First-principles data

Ta2Nb4CN2 (space group C2); PBEsol; volume 13.4 Å³ per atom
CaSr₂O₃ (space group P3̄m1), -1.2% biaxial strain in the (0001) plane; revPBE+D3; volume 15.9 Å³ per atom
InSc₃N₄ (space group Pm3̄m), at 15 GPa; r²SCAN; volume 11.0 Å³ per atom
TaInBa₂O₆ (space group P4/mmm); TPSS; volume 14.6 Å³ per atom